Simulation summary

| crystal | functional | equilibrium interfacial distance d$_{0}$ [Å] |
|---|---|---|
| Pt(111) on B-type pentoxide-type Nb$_{2}$O$_{5}$(100) | r²SCAN+rVV10 | 2.04 |
| Pd(111) on rock salt-type KBr(001) | r²SCAN+rVV10 | 2.78 |
| Nb(110) on ilmenite-type MgTiO$_{3}$(10$\bar{1}$4) | r²SCAN+rVV10 | 1.43 |
| Ir(111) on ZrO$_{2}$(001) (baddeleyite type) | r²SCAN+rVV10 | 1.96 |
| Pt(111) on rhombohedral trifluoride-type AlF$_{3}$(10$\bar{1}$0) | r²SCAN+rVV10 | 2.73 |
| Rh(111) on HfO$_{2}$(110) (polar orthorhombic hafnia type) | r²SCAN+rVV10 | 2.09 |
| CuZn(110) on NaTaO3(010) (orthorhombic perovskite structure) | r²SCAN+rVV10 | 2.42 |
| TiN(001) on sinoite-type Si$_{2}$N$_{2}$O(110) | r²SCAN+rVV10 | 2.18 |
| Cr(110) on X1 oxyorthosilicate-type La$_{2}$SiO$_{5}$($\bar{1}$01) | r²SCAN+rVV10 | 1.47 |
| Pt(001) on MnP-type NiSi(011) | r²SCAN+rVV10 | 1.06 |
| Rh(001) on spinel-type ZnAl$_{2}$O$_{4}$(001) | r²SCAN+rVV10 | 1.67 |
| Co(0001) on rhombohedral trifluoride-type AlF$_{3}$(01$\bar{1}$2) | r²SCAN+rVV10 | 2.10 |
| Ru(0001) on rhombohedral perovskite-type LaAlO$_{3}$(10$\bar{1}$4) | r²SCAN+rVV10 | 1.89 |
| Tl(0001) on fluorite-type ThO$_{2}$(111) | r²SCAN+rVV10 | 2.78 |
| Ru(0001) on fluorite-type BaF$_{2}$(110) | r²SCAN+rVV10 | 2.18 |
| In(101) on Si$_{3}$N$_{4}$(10$\bar{1}$0) (β-silicon nitride type) | r²SCAN+rVV10 | 2.23 |
| Pt(111) on fluorite-type BaF$_{2}$(111) | r²SCAN+rVV10 | 2.30 |
| Ga(010) on sinoite-type Si$_{2}$N$_{2}$O(110) | r²SCAN+rVV10 | 2.01 |
| Re(0001) on rock salt-type LiF(001) | r²SCAN+rVV10 | 2.83 |
| Zr(0001) on W2C(101) (ζ-Fe2N structure) | r²SCAN+rVV10 | 1.86 |
| Ir(111) on TiSi$_{2}$(111) (C54 type) | r²SCAN+rVV10 | 1.58 |
| Ni(001) on LaScO3(010) (orthorhombic perovskite structure) | r²SCAN+rVV10 | 1.64 |
| Pb(111) on orthorhombic perovskite-type LaGaO$_{3}$(120) | r²SCAN+rVV10 | 2.06 |
| NiAl(110) on La-ended X1 oxyorthosilicate-type La$_{2}$SiO$_{5}$(010) | r²SCAN+rVV10 | 2.21 |